Computed values

Al atom occupying an Nb site in amorphous NbN, averaged over sites; PBEsol on r2SCAN geometries (remark: not checked against measurements; a learned potential made the glass; sites were chosen for an easy hop of the host's atom); binding energy to a neighbouring Nb vacancy (positive if they attract) -0.02 eV; barrier to hop into a neighbouring Nb vacancy 0.68 eV; activation energy of the vacancy hop relative to Nb's own (barrier difference less binding) -0.97 eV
W on Nb's site in amorphous NbN, mean over sites; DFT (r2SCAN) (remark: not checked against measurements; a learned potential made the glass; sites were chosen for an easy hop of the host's atom); binding energy to a neighbouring Nb vacancy (positive if they attract) -0.08 eV
Mo atom occupying an Nb site in amorphous Ni60Nb40, averaged over sites; DFT (r2SCAN) (remark: not checked against measurements; a learned potential made the glass; some hops differ from the host atom's; only 2 sites gave a value; sites were chosen for an easy hop of the host's atom); binding energy to a neighbouring Nb vacancy (positive if they attract) -0.16 eV
Ir on Nb's site in amorphous NbN, mean over sites; RPBE on r2SCAN geometries (remark: not checked against measurements; a learned potential made the glass; some hops differ from the host atom's; some hops don't start from their lowest state; sites were chosen for an easy hop of the host's atom); binding energy to a neighbouring Nb vacancy (positive if they attract) -0.22 eV
Mo atom occupying an Nb site in amorphous NbN, averaged over sites; DFT (r2SCAN) (remark: not checked against measurements; a learned potential made the glass; sites were chosen for an easy hop of the host's atom); binding energy to a neighbouring Nb vacancy (positive if they attract) -0.17 eV